{"formula": "monoclinic TaFe2S4", "sg": "Cm, no. 8", "case": "in the VFe2S4 lattice", "xc": "PBEsol+DMFT", "remark": "doubtful: the result may owe much to the strain of another method's geometry", "largest lasting moment of a d shell in the paramagnet [μB]": 0.439, "largest instantaneous moment of a d shell [μB]": 1.659, "mass enhancement of the quasiparticles": 1.424}
{"formula": "orthorhombic Cu2HgSnS4", "sg": "Aem2, no. 39", "xc": "DFT-PBEsol", "volume [Å³/atom]": 21.1}